Computed values

formula & space group & system & functional & remark & result \\
\hline
alpha-Al2O3 & R-3c & Zn on Al's site next to interstitial Cu, charge +1, spin 1/2, about C1 symmetry, nucleus: Cu with 6 O at 1.95 to 2.09 Å, 1 Zn at 2.18 Å and 1 Al at 2.28 Å, part of the defect and with the most spin & HSE06 hybrid DFT & not checked against measurements & copper-63 quadrupolar coupling constant 127 MHz; quadrupole asymmetry parameter 0.22 \\
BN & F-43m & Cu on B's site, charge -1, spin 1/2, about Cs symmetry, nucleus: Cu with 4 N at 1.81 to 1.82 Å, part of the defect and with the most spin & DD-PBE0 on HSE06 geometries & not checked against measurements & copper-63 quadrupolar coupling constant 72.6 MHz \\